HSE06 on r2SCAN+rVV10 geometries gives a free-standing (100) film of 6 cation layers cut from polar orthorhombic (Pca21) Hf0.5Zr0.5O2 (polar axis c, Hf and Zr in alternate planes, with 2 NH3 taken up on each face per 26 Å² cell) (remark: not checked against measurements) a surface energy (mean of both faces, relative to the crystal and free NH3 at 0 K) of 0.62 J/m², an energy relative to the bulk monoclinic (P21/c) phase and free NH3 at 0 K of 231.8 meV per cation, an energy of the crystal that it was cut from relative to the bulk monoclinic (P21/c) phase of 66.5 meV per cation and an energy change from the bare film (per NH3 taken up, negative if favorable) of -0.657 eV. one-shot HSE06 on r2SCAN+rVV10 orbitals and geometries gives a free-standing (100) film of 8 cation layers cut from cubic (Fm-3m) HfO2 (bare, held to its symmetry) (remark: not checked against measurements; keeps its phase only while its symmetry is held) a surface energy (mean of both faces) of 2.52 J/m² and an energy relative to the bulk monoclinic (P21/c) phase of 737.6 meV per cation. LDA on r2SCAN+rVV10 geometries predicts that a slab model of the monoclinic ZrO2 (111) surface (P21/c, free-standing, 5 cation layers) (F substituted for O at 2 F per O, 4 O replaced per 49 Å² on each face) (remark: not checked against measurements) has a surface energy (mean of both faces, relative to the crystal and free HF and H2O at 0 K) of -0.88 J/m², an energy relative to the bulk monoclinic (P21/c) phase and free HF and H2O at 0 K of -272.0 meV per cation, an energy change from the bare film (per O replaced by 2 F, taking up HF and giving off H2O, negative if favorable) of -1.851 eV and a magnitude of the difference between its faces' vacuum levels of 0.00 eV.